r2SCAN meta-GGA gives Ra2BiF8 [Imm2, #44] a net magnetic moment of 0.00 μB/atom.
r2SCAN+U predicts that MgCo3FeO8 [C2/m, #12] has a net magnetic moment of 0.00 μB/atom.
r2SCAN meta-GGA predicts that Sr3Au [P4/mmm, #123] has a net magnetic moment of 0.00 μB/atom.
r2SCAN meta-GGA predicts that Ti12NiIn3 [P4/mmm, #123] has a net magnetic moment of 1.04 μB/atom.
r2SCAN meta-GGA gives Y3GeS6 [Cmc21] a net magnetic moment of 0.00 μB/atom.
r2SCAN+rVV10 gives BaCaZn [P4/nmm, #129] a net magnetic moment of 0.00 μB/atom.
r2SCAN meta-GGA predicts that CaHfIrO6 [P-31c, #163] has a net magnetic moment of 0.00 μB/atom.
r2SCAN meta-GGA gives PtAuSbO6 [C2/c, #15] a net magnetic moment of 0.00 μB/atom.
r2SCAN meta-GGA predicts that La6N4Te [Cmcm] has a net magnetic moment of 0.00 μB/atom.
r2SCAN+rVV10 predicts that Ba4PtI4 [C2/m] has a net magnetic moment of 0.00 μB/atom.
r2SCAN meta-GGA predicts that Ca4TaN4 [P-1] has a net magnetic moment of 0.00 μB/atom.
r2SCAN+U+rVV10 predicts that Na2Fe2Cl7 [P2_1, #4] has a net magnetic moment of 0.09 μB/atom.
r2SCAN meta-GGA gives Ti3Te4 [C2/m, #12] a net magnetic moment of 0.57 μB/atom.
r2SCAN+rVV10 predicts that Ba6PtAs2 [C2/m] has a net magnetic moment of 0.00 μB/atom.
r2SCAN meta-GGA predicts that Cs2KRhOF5 [I4mm, #107] has a net magnetic moment of 0.10 μB/atom.
r2SCAN meta-GGA gives Ba6In5N [R-3c, #167] a net magnetic moment of 0.00 μB/atom.
r2SCAN meta-GGA predicts that Th3SnN3 [C2/m, #12] has a net magnetic moment of 0.00 μB/atom.
r2SCAN+rVV10 gives Cs8Au3Br4 [C2/m, #12] a net magnetic moment of 0.00 μB/atom.
r2SCAN+rVV10 gives K2NpSnCl8 [P2/m, #10] a net magnetic moment of 0.25 μB/atom.
r2SCAN meta-GGA gives CaYAg [I4mm, #107] a net magnetic moment of 0.00 μB/atom.
r2SCAN+rVV10 gives TiNb2Te2Se4 [Cm, #8] a net magnetic moment of 0.19 μB/atom.
r2SCAN meta-GGA predicts that NiPt5Bi [P4/mmm, #123] has a net magnetic moment of 0.00 μB/atom.
r2SCAN meta-GGA predicts that Rb4PuO5 [I4/m, #87] has a net magnetic moment of 0.20 μB/atom.
r2SCAN+rVV10 predicts that Sr4SbSe2 [Cmcm, #63] has a net magnetic moment of 0.00 μB/atom.
r2SCAN+rVV10 predicts that MnTeS2 [P2/m, #10] has a net magnetic moment of 0.74 μB/atom.
r2SCAN+rVV10 gives Rb2HgUCl6 [P21/m] a net magnetic moment of 0.20 μB/atom.
r2SCAN meta-GGA predicts that Ba5Sn2Sb [I4/mcm, #140] has a net magnetic moment of 0.00 μB/atom.
DFT (PBEsol) predicts that Cd2Re2O7 [Fd-3m] has a net magnetic moment of 0.00 μB/atom.
r2SCAN+U+rVV10 gives Tl2CrCl3F [Cmmm, #65] a net magnetic moment of 0.00 μB/atom.
r2SCAN meta-GGA predicts that Ca3Ni6Sn2 [Im-3m, #229] has a net magnetic moment of 0.00 μB/atom.
r2SCAN meta-GGA predicts that Ba2LaRu3O12 [C2/m, #12] has a net magnetic moment of 0.00 μB/atom.
r2SCAN meta-GGA predicts that Ti2Pd4In3 [C2/m] has a net magnetic moment of 0.11 μB/atom.